| Formula | Space group | System | Theory | Remark | Result |
|---|---|---|---|---|---|
| monoclinic ZrO2 | - | vacancy–Y defect pair (V_{O}–Y_{Zr}), minimum-energy configuration at every charge state | HSE06 | the supercell may bias an open shell's anisotropy; not checked against measurements | slope of the defect formation energy versus biaxial strain in the (001) plane (tensile positive) for charge state 0 -50 meV/%; dE_f/dε (uniaxial stress ∥ [100], tensile ε > 0, q = 0) -28 meV/% |
| low quartz (SiO2) | - | Hf–C defect pair (Hf_{Si}–C_{O}), minimum-energy configuration at every charge state | DD-r2SCAN | depends on the cell's size; the supercell may bias an open shell's anisotropy; not checked against measurements | ∂E^f/∂ε_biax, (001) plane, tensile ε > 0, q = +1, EF = VBM -110 meV/%; minimum ∂E_form/∂ε over orientations, uniaxial tension along [100] with lateral relaxation, charge state +1, Fermi level at Ev -154 meV/%; strain coefficient of the formation energy (tension positive) for uniaxial loading along [100] with free lateral relaxation, most positive over orientations, charge +1, Fermi level at EV 55 meV/% |
| monoclinic HfO2 | - | Cu–Y defect pair (Cu_{i}–Y_{Hf}), minimum-energy configuration at every charge state | DD-r2SCAN | the supercell may bias an open shell's anisotropy; not checked against measurements | ∂E^f/∂ε_biax, (001) plane, tensile ε > 0, q = +1, EF = VBM -250 meV/%; ∂E_form/∂ε for [100] uniaxial loading with free lateral relaxation, tensile strain positive, charge +1, Fermi energy at the VBM -113 meV/% |
| monoclinic Ga2O3 | - | Sn–Li defect pair (Sn_{Ga}–Li_{Ga}), minimum-energy configuration at every charge state | HSEsol | the supercell may bias an open shell's anisotropy; not checked against measurements | slope of the defect formation energy versus biaxial strain in the (001) plane (tensile positive) for charge state 0 -127 meV/%; dE_f/dε (uniaxial stress ∥ [100], tensile ε > 0, q = 0) -34 meV/% |
| rhombohedral LaAlO3 | R-3c | Zn on Al's site, in its lowest form at each charge | HSE06 | rough, as the host's stress is far from linear; the supercell may bias an open shell's anisotropy; not checked against measurements | slope of the defect formation energy versus biaxial strain in the (001) plane (tensile positive) for charge state 0 -227 meV/%; strain sensitivity of the defect formation energy under [100] uniaxial tensile stress, signed minimum over orientations (q = 0) -63 meV/%; rate of change of the formation energy with uniaxial-stress tensile strain along [100], q = 0, highest value over orientations -30 meV/% |
| MgO | Fm-3m | Li on Mg's site next to N on O's site, in its lowest form at each charge | DD-r2SCAN | the supercell may bias an open shell's anisotropy; not checked against measurements | minimum dE_f/dε over defect orientations for biaxial tensile strain in the (001) plane, q = +3, EF at the VBM -245 meV/%; (dE_f/dε_∥)_max over orientations, (001) biaxial strain, tension positive, q = +3, EF = E_VBM -220 meV/%; minimum ∂E_form/∂ε over orientations, uniaxial tension along [110] with lateral relaxation, charge state +3, Fermi level at Ev -188 meV/%; strain coefficient of the formation energy (tension positive) for uniaxial loading along [110] with free lateral relaxation, most positive over orientations, charge +3, Fermi level at EV -42 meV/% |
| α-Al2O3 | - | Hf–C defect pair (Hf_{Al}–C_{O}), minimum-energy configuration at every charge state | DD-r2SCAN | the supercell may bias an open shell's anisotropy; not checked against measurements | slope of the defect formation energy versus biaxial strain in the (001) plane (tensile positive) for charge state 0 -446 meV/%; strain sensitivity of the defect formation energy under [100] uniaxial tensile stress, signed minimum over orientations (q = 0) -158 meV/%; rate of change of the formation energy with uniaxial-stress tensile strain along [100], q = 0, highest value over orientations -157 meV/% |
| beta-Si3N4 | P63/m | Al on Si's site next to B on Si's site, in its lowest form at each charge | r²SCAN | the supercell may bias an open shell's anisotropy; not checked against measurements | ∂E^f/∂ε_biax, (001) plane, tensile ε > 0, q = -1, EF = VBM 20 meV/%; minimum ∂E_form/∂ε over orientations, uniaxial tension along [100] with lateral relaxation, charge state -1, Fermi level at Ev -12 meV/%; strain coefficient of the formation energy (tension positive) for uniaxial loading along [100] with free lateral relaxation, most positive over orientations, charge -1, Fermi level at EV 29 meV/% |
| bixbyite In2O3 | Ia-3 | N–Hf defect pair (N_{O}–Hf_{In}), minimum-energy configuration at every charge state | DD-r2SCAN | the pair may not be bound; the supercell may bias an open shell's anisotropy; not checked against measurements | minimum dE_f/dε over defect orientations for biaxial tensile strain in the (001) plane, q = +1, EF at the VBM -46 meV/%; (dE_f/dε_∥)_max over orientations, (001) biaxial strain, tension positive, q = +1, EF = E_VBM -8 meV/%; minimum ∂E_form/∂ε over orientations, uniaxial tension along [110] with lateral relaxation, charge state +1, Fermi level at Ev -28 meV/%; strain coefficient of the formation energy (tension positive) for uniaxial loading along [110] with free lateral relaxation, most positive over orientations, charge +1, Fermi level at EV 2 meV/% |
| bixbyite Sc2O3 | - | Zr–F defect pair (Zr_{Sc}–F_{O}), minimum-energy configuration at every charge state | HSE06 | the supercell may bias an open shell's anisotropy; not checked against measurements | minimum dE_f/dε over defect orientations for biaxial tensile strain in the (001) plane, q = +1, EF at the VBM -72 meV/%; (dE_f/dε_∥)_max over orientations, (001) biaxial strain, tension positive, q = +1, EF = E_VBM -61 meV/%; minimum ∂E_form/∂ε over orientations, uniaxial tension along [110] with lateral relaxation, charge state +1, Fermi level at Ev -38 meV/%; strain coefficient of the formation energy (tension positive) for uniaxial loading along [110] with free lateral relaxation, most positive over orientations, charge +1, Fermi level at EV -14 meV/% |
| cubic CaF2 | - | vacancy–Y defect pair (V_{F}–Y_{Ca}), minimum-energy configuration at every charge state | HSE06 | the supercell may bias an open shell's anisotropy; not checked against measurements | minimum dE_f/dε over defect orientations for biaxial tensile strain in the (001) plane, q = -1, EF at the VBM -75 meV/%; (dE_f/dε_∥)_max over orientations, (001) biaxial strain, tension positive, q = -1, EF = E_VBM -71 meV/%; minimum ∂E_form/∂ε over orientations, uniaxial tension along [110] with lateral relaxation, charge state -1, Fermi level at Ev -22 meV/%; strain coefficient of the formation energy (tension positive) for uniaxial loading along [110] with free lateral relaxation, most positive over orientations, charge -1, Fermi level at EV -15 meV/% |
| rutile GeO2 | P42/mnm | Au on Ge's site, in its lowest form at each charge | HSE06 | the supercell may bias an open shell's anisotropy; not checked against measurements | ∂E^f/∂ε_biax, (001) plane, tensile ε > 0, q = -1, EF = VBM -184 meV/%; ∂E_form/∂ε for [100] uniaxial loading with free lateral relaxation, tensile strain positive, charge -1, Fermi energy at the VBM -51 meV/% |